r²SCAN ΔSCF on r²SCAN+rVV10 geometries predicts that a surface N atom (bonded to 3 Ta, and to Ta of the adsorbate; 0.1 Å above the adsorbate-free surface's top heavy atom) beside the adsorbed product of the step N-TaCl4* + H → N-TaCl3* + HCl (earlier: TaCl5 binds at N-H and loses Cl as HCl) on θ-TaN(0001), with a full layer of NH in the places of the next N (coverage 1.12 per nm²) (remark: its lab check passed, but had no case like this; an idealized termination; the program warned about the relaxation's electronic state; the slab is probably too thin, so it may be 0.4 eV off; the product may have lower forms) has a N 1s binding energy (referenced to the Fermi level, calibrated to one measured line) of 396.30 eV, a XPS chemical shift of N 1s from the substrate component of -1.60 eV, a N 1s core-level shift excluding final-state screening, relative to the same line of the substrate of -1.43 eV and a final-state (screening) contribution to the N 1s binding energy shift from the substrate line of -0.17 eV. PBEsol ΔSCF on r²SCAN+rVV10 geometries predicts that an N atom (in C8H26N4Zr; bonded to 2 C and Zr; one of 2 alike) of reacted Zr(NMe2)4 (turned into C8H26N4Zr (with H2 from the slab, on O)) on hydroxylated m-HfO2(001) at a bridging OH coverage of 7.6 nm⁻² (at a coverage of 0.95/nm²) (remark: its lab check passed, but had no case like this; other products may be lower) has a BE(N 1s) relative to E_vac of the surface prior to adsorption (single-line experimental calibration) of 403.18 eV. r²SCAN ΔSCF on r²SCAN+rVV10 geometries predicts that an N atom (in C8H21N2Si; bonded to H, C and Si, and to Si of the surface) of reacted SiH2(NHtBu)2 (split into C8H21N2Si (on Si) and H (on Si)) on bare Si(100), with buckled dimers (p(2×2)) (coverage 0.42 per nm²) (remark: its lab check passed, but had no case like this; other products may be lower) has a BE(N 1s) relative to E_vac of the surface prior to adsorption (single-line experimental calibration) of 404.73 eV. r²SCAN ΔSCF on r²SCAN+rVV10 geometries predicts that an N atom (in C8H19HfN2O2; bonded to 2 C and Hf; one of 2 alike) of the adsorbed product of the step O-Hf(NEtMe)3* + AcOH → O-Hf(NEtMe)2(OAc)* + HNEtMe (earlier: Hf(NEtMe)4 binds at O-H and loses NEtMe as HNEtMe) on α-cristobalite SiO2(101) with 4.9 single silanols per nm² (coverage 0.61 per nm²) (remark: its lab check passed, but had no case like this; the product may have lower forms) has a BE(N 1s) relative to E_vac of the surface prior to adsorption (single-line experimental calibration) of 402.69 eV.